Simulation summary

HSE06 on r²SCAN geometries gives a Ga atom (bonded to 4 O; 1.84 Å from the defect) at an O vacancy with one H 5.5 Å away (charge +1; as H on metal; the missing O was bonded to 1 In and 2 Ga; the metals nearest to the vacant site are Ga at 1.8 Å, Ga at 2.1 Å, In at 2.3 Å, Ga at 2.8 Å and Ga at 3.3 Å) in amorphous indium gallium zinc oxide with an atomic ratio of In:Ga:Zn = 2:3:1 (remark: such values missed their lab check; a learned potential made the glass) a C_Q(⁷¹Ga) of 24.2 MHz. DD-PBE0 on HSE06 geometries predicts that Ag on Si's site in zinc-blende SiGe (F-43m) (an ordered alloy, charge -2, spin 1/2, about C1 symmetry, nucleus: Si with 4 Ge at 2.39 to 2.41 Å, 6.06 Å from the atom with the most spin) (remark: the isotropic part lacks core polarization) has an isotropic hyperfine constant a(²⁹Si) of -17.9 MHz and an anisotropic part b of the silicon-29 hyperfine interaction (where A∥ = a + 2b) of -3.18 MHz. optB88-vdW//rev-vdW-DF2 gives the reaction Ru(dmpd)2* → Ru(dmpd)* + dmpd* on Ru(0001) precovered with 5.0 H per nm² (1.59 nm² cell, dmpd: 2,4-dimethylpentadienyl) (remark: the same calculation in rev-vdW-DF2 missed its lab check on clean surfaces' barriers; the barrier may be far too high, as the path may not begin at the reactant's lowest pose; the search may have missed a lower arrangement of the layer; any barrier to entering the layer is left out; DFT didn't follow the whole path; the saddle is mainly another motion than the bond's breaking) an E$_{TS}$ relative to the gas-phase reactant of -0.48 eV. RPBE//r²SCAN+rVV10 predicts that the etch step Br2(g) → Br (on a further Ge) + Br (on the site's own Ge), with the surface's Ge-Ge and Ge-Ge (the named bond) parted (the first reaction of Br2 near the Ge-Ge back bond of (*Ge)2GeBr2; once the site has reacted with 1 HBr) on Ge(111) with one H on each top Ge atom (simulation cell with a 1.25 nm² cross-section parallel to the surface) (remark: not checked against measurements) has a reactant adsorption energy before reaction (negative means binding) of 0.01 eV and a reaction energy from the separated reactants to the product of 0.21 eV. HSE gives a substitutional Sc dopant in diamond (C) (charge 0, spin 1/2, about Cs symmetry, nucleus: Sc with 12 C at 1.86 to 2.64 Å, part of the defect, 1.86 Å from the atom with the most spin) a net unpaired spin inside the atomic Voronoi polyhedron of 0.114 electrons, a N$_{s}$↑ − N$_{s}$↓ in the atom's PAW sphere of -0.001 electrons, a net p-electron spin within the atom's projector augmented-wave sphere of 0.065 electrons and a d-orbital spin population in the atom's PAW sphere of 0.154 electrons. TASK on r²SCAN geometries gives Te-doped GaP (F-43m, 3.9×10²⁰ cm⁻³, 1.56% of P sites substituted) (neutral dopants in a periodic supercell, undoped r2SCAN lattice parameters, without SOC) (remark: not checked against measurements) a L-valley energy relative to the conduction band minimum in the undoped host of 0.232 eV, a doping-induced change in the conduction valley offset E$_{L}$ − E$_{c}$ of 0.021 eV and a position of the Γ conduction-band minimum relative to E$_{c}$ before doping of 0.797 eV. LAK on r²SCAN geometries gives an O atom (bonded to 2 In, 1 Ga and 1 Zn; 3.25 Å from the defect) at an O vacancy with one H 3.7 Å away (charge -1; as H on metal; the missing O was bonded to 1 In, 1 Ga and 2 Zn; the metals nearest to the vacant site are Zn at 1.6 Å, In at 2.0 Å, In at 2.2 Å, Zn at 2.3 Å and Ga at 3.0 Å) in amorphous indium gallium zinc oxide with an atomic ratio of In:Ga:Zn = 4:2:3 (remark: such values missed their lab check; a learned potential made the glass; it may ionize in a larger cell; metals trap two of the electrons, and in HSE06 such forms are almost never as stable as charge +1) a NQCC C_Q for ¹⁷O of -2.65 MHz. r²SCAN predicts that an O atom (bonded to 3 Ga; to 3 Ga and 1 Zn without the defect; 2.77 Å from the defect) at an O vacancy with one H 3.9 Å away (charge +1; as H on metal; the missing O was bonded to 3 Ga; the metals nearest to the vacant site are Ga at 1.8 Å, Ga at 2.1 Å, Ga at 2.4 Å, Ga at 2.9 Å and Ga at 3.2 Å) in amorphous Ga-Zn-O with Ga:Zn = 5:1 (remark: such values missed their lab check; a learned potential made the glass) has a NQCC C_Q for ¹⁷O of 4.16 MHz and an asymmetry η$_{Q}$ of the quadrupole coupling tensor of 0.14. LAK on r²SCAN geometries gives a Ga atom (with a share of the trapped electrons; neighbours O at 1.84, 1.86 and 1.94 Å; nearest metal In at 2.58 Å; 1.94 Å from the defect) at an O vacancy holding one H (charge -1; as H on metal; the missing O was bonded to 2 In and 2 Ga; nearest metals In at 1.9 Å, Ga at 1.9 Å, Ga at 2.1 Å, In at 2.6 Å and Ga at 3.5 Å) in amorphous In-Ga-O with In:Ga = 2:1 (remark: such values missed their lab check; a learned potential made the glass; metals trap two of the electrons, and in HSE06 such forms are almost never as stable as charge +1) a C_Q(⁷¹Ga) of 15.7 MHz and an asymmetry η$_{Q}$ of the quadrupole coupling tensor of 0.41. r²SCAN+rVV10//rev-vdW-DF2 predicts that the reaction Ni(CH2CHCH2)Cp(g) + 2 SiH4(g) → NiSi2(s) + CpH(g) + 3/2 C2H2(g) + 9/2 H2(g) (remark: this method missed its lab check, putting depositions too far uphill) has a ΔE$_{elec}$ of reaction of 1.79 eV, a thermodynamic driving force as ΔG of reaction at 200 °C, each gas at 1 bar of -0.92 eV, a thermodynamic driving force as ΔG of reaction at 300 °C, each gas at 1 bar of -1.42 eV and a thermodynamic driving force as ΔG of reaction at 400 °C, each gas at 1 bar of -1.92 eV. r²SCAN on HSE06 geometries predicts that Ga on Si's site next to Mg on Si's site in 4H-SiC (P63mc) (4H polytype, charge -1, spin 1, on the hexagonal site of Si and the quasi-cubic site of Si, about C1 symmetry, nucleus: C with 3 Si at 1.85 to 1.87 Å and 1 Mg at 2.16 Å, 3.53 Å from the atom with the most spin) (remark: the ground state is unsure) has a net unpaired spin inside the atomic Voronoi polyhedron of 0.468 electrons. r²SCAN gives N-on-O substitutional defect near the amorphous Al$_{2}$O$_{3}$/amorphous InGaZnO$_{4}$ heterointerface (1.4 Å into the amorphous Al2O3 from interface 2, at a site bonded to 3 Al, Fermi level at the VBM of amorphous InGaZnO4, against N2 molecules and O2 molecules) (remark: one site in one model; not checked against measurements) an E^f (q = +1) of 5.61 eV, an E^f (q = 0) of 5.40 eV and an E^f (q = -1) of 6.74 eV.